DFT results

α-cristobalite SiO2(101) with 4.9 single Si-OH groups per nm², reaction O-Ni(iPr-amd)* + H2S → O-Ni(SH)* + HiPr-amd (co-reactant's ligand exchange; following O-H* + Ni(iPr-amd)2 → O-Ni(iPr-amd)* + HiPr-amd; the grafted Ni is bonded to one O and one OH of the surface; iPr-amd = N,N'-diisopropylacetamidinato), 1.63 nm² surface cell
functional: transition-state theory on r2SCAN+rVV10
remark: this method missed its lab check on barriers; a lower path may exist; a spin crossing wasn't calculated; the products lie above the transition state; the reference surface isn't in its lowest form; the reference surface relaxed to a lower form
base-10 logarithm of the rate constant (s⁻¹) at 300 °C, with the adsorbed state as the initial state: 5.6
base-10 logarithm of the rate constant (s⁻¹) at 400 °C, with the adsorbed state as the initial state: 6.6